- ordered InP0.75As0.25 in I212121: DFT (PBEsol) calculated widest gap near the Fermi level 0.316 eV, calculated gap between filled and empty levels 0.316 eV